{"compound": "amorphous In-Ga-Zn-O (In:Ga:Zn = 4:1:1)", "system": "O atom (neighbours Zn at 1.97 Å (which has 4 O), In at 2.10 Å (6 O), In at 2.11 Å (6 O), In at 2.39 Å (6 O)), 1 eV broadening applied, energies calibrated with the experimental ZnO peak, for defect-free quenched realization 7 after reorganising to a lower-energy structure", "method": "r2SCAN with a full core hole", "remark": "not checked against measurements; a learned potential made the glass", "O K-edge absorption cross section at the 1st of 2 peaks [Mb]": 1.04, "absolute height of the 2nd of 2 peaks in the oxygen K-edge absorption spectrum [Mb]": 0.69}
{"compound": "amorphous In-Ga-Zn oxide (In:Ga:Zn = 1:3:6)", "system": "O atom (neighbours Zn at 1.92 Å (which has 4 O), Zn at 1.94 Å (5 O), Zn at 1.97 Å (5 O), Zn at 2.01 Å (5 O)), defect-free, quenched sample 5, 1 eV broadening, energy scale calibrated to ZnO's measured peak", "method": "LAK with a full core hole on r2SCAN geometries", "remark": "not checked against measurements; a learned potential made the glass", "O K-edge absorption cross section at the 1st of 3 peaks [Mb]": 0.99, "absolute height of the 2nd of 3 peaks in the oxygen K-edge absorption spectrum [Mb]": 0.54, "peak absorption cross section σ_peak at the oxygen K edge (3rd peak out of 3) [Mb]": 0.59}
{"compound": "amorphous In-Zn oxide (In:Zn = 1:5)", "system": "O atom (neighbours Zn at 2.00 Å (which has 5 O), Zn at 2.01 Å (4 O), In at 2.03 Å (4 O), Zn at 2.08 Å (4 O)), defect-free, quenched sample 6, 1 eV broadening, energy scale calibrated to ZnO's measured peak", "method": "LAK with a full core hole on r2SCAN geometries", "remark": "not checked against measurements; a learned potential made the glass", "O K-edge absorption cross section at the 1st of 4 peaks [Mb]": 0.87, "absolute height of the 2nd of 4 peaks in the oxygen K-edge absorption spectrum [Mb]": 0.74, "peak absorption cross section σ_peak at the oxygen K edge (3rd peak out of 4) [Mb]": 0.48, "O K-edge absorption cross section at the 4th of 4 peaks [Mb]": 0.49}
{"compound": "amorphous In-Ga mixed oxide with a molar In-to-Ga ratio of 1:2", "system": "O atom (neighbours Ga at 1.88 Å (which has 4 O), Ga at 2.01 Å (5 O), In at 2.16 Å (5 O), In at 2.45 Å (5 O); 1.63 Å from the defect) at an O vacancy (charge +2; the missing O was bonded to 2 In and 1 Ga; nearest metals In at 2.1 Å, Ga at 2.2 Å, In at 2.5 Å, In at 2.9 Å and In at 3.1 Å), broadened by 1 eV, energy scale aligned to the experimental peak of ZnO", "method": "LAK with a full core hole on r2SCAN geometries", "remark": "not checked against measurements; a learned potential made the glass; includes a lasting rearrangement of the glass", "O K-edge peak absorption cross section (single peak) [Mb]": 1.28}